First-principles data

When interstitial hydrogen in amorphous indium tungsten oxide (In:W = 14:1) (18 sampled sites that can trap electrons, Fermi level at the conduction band minimum) is calculated with DD-PBE0 (remark: a learned potential made the glass; not checked against measurements; single trapped electrons weren't searched, and may be lower in hybrids), the fraction of sites with stable charge state +1 is 100 %. When an H at an O vacancy site in amorphous Ga Sn oxide with Ga and Sn in the atomic ratio 1:1 (6 sampled sites that can trap electrons, Fermi level at the conduction band minimum) is calculated with r2SCAN (remark: a learned potential made the glass; not checked against measurements), the fraction of sites with stable charge state +1 is 100 %.